Simulation summary

monoclinic ordered Sn₀.₇₅Si₀.₂₅O₂ (C2) was studied in MACE-MPA-0 (machine-learned potential), where its formation energy from the elements equals -1.94 eV atom⁻¹.

A 2D sheet of monoclinic ordered SnSe₀.₇₅S₁.₂₅ (Cm) (2-layer stack) was studied in PBE+D3(BJ), where its average nearest-neighbor distance equals 2.619 Å, its distance between the outermost atomic planes equals 9.179 Å and its mean interlayer distance equals 5.920 Å.

A 2D sheet of rhombohedral Sb₂Se₂Te (R3m) (3-layer stack) was studied in PBE+D3(BJ) (remark: doubtful), where its electron affinity χ equals 5.30 eV.

orthorhombic CoZrH₃ (Cmcm) was studied in MACE-MPA-0 (machine-learned potential), where its mean atomic volume equals 7.8 A^3/atom.

Within PBEsol, a (111) slab of bcc Fe (Im3̄m) (5.6 Å thick layer) is found to have a DOS within ~0.2 eV of EF of 1.533 states/eV per atom, a DOS spin polarization near EF of 3.24 % and a largest atomic spin magnetic moment of 2.708 Bohr magnetons.

A neutral In vacancy (next to 1 N) in In6NP5 (P2) (24-atom cell) was studied in B3LYP (remark: doubtful), where its total magnetic moment per cell equals 0.000 Bohr magnetons and its largest atomic spin magnetic moment equals 0.006 Bohr magnetons.

Within PBE, a (111) slab of Pd (4.5 Å thick layer) (remark: doubtful) is found to have a DOS within ~0.2 eV of EF of 2.472 states/eV per atom.

tetragonal Ti₂CN (P4/mmm) was studied in PBE, where its unit-cell parameter a equals 3.031 Å and its cell parameter along the c axis equals 4.288 Å.

Within PBE, spinel Ni₂ZnO₄ is found to have a formation energy from the elements of -0.99 eV atom⁻¹.

Within HSEsol, B1 LiCl is found to have a computed Eg^dir of 7.781 eV. In the lab, LiCl (Fm-3m) shows a band gap of 9.4 eV (rock salt, mostly low-temperature values).

AlN (P-6m2) was studied in r2SCAN+rVV10, where its Voigt–Reuss–Hill shear modulus equals 53.76 GPa, its aggregate Young's modulus Y (VRH) equals 138.7 GPa, its elastic constant C11 equals 439.9 GPa, its elastic constant C12 equals 297.0 GPa, its elastic constant C13 equals 33.25 GPa and its elastic constant C33 equals 37.66 GPa. Experiment gives AlN (P63mc) a shear modulus of 126 GPa (ceramic, hot-pressed) and a Young's modulus of 320 GPa (ceramic, 170 W/m/K grade substrate).

Within PBE, Te substituting for P in wurtzite AlP (P63mc) (1 in 18) (remark: doubtful) is found to have an energy of substitution of 1.69 eV.

A 2D sheet of ordered GeSe₀.₅S₀.₅ was studied in PBE, where its ω_max(Γ) of the simulation cell equals 308.9 1/cm and its ΔE_mix vs. isostructural 2D GeSe and 2D GeS equals 4.533 meV atom⁻¹.

The (001) surface of Co3Ni2Si10 (C2/m) (8.0 Å film) was studied in PBEsol, where its DOS within ~0.2 eV of EF equals 0.498 states/eV per atom.

A (101̄0) slab of trigonal Sn₃CuAu₂ (P3̄m1) (3.7 Å thick layer) was studied in vdW-DF-cx, where its work function φ equals 4.30 eV.

Within PBE, a (112̄0) slab of trigonal ordered Sc₀.₅Ga₀.₅N (P3m1) (5.1 Å thick layer) is found to have an average nearest-neighbor distance of 1.947 Å, a film thickness (nucleus to nucleus) of 3.484 Å and a shortest interatomic contact of 1.872 Å.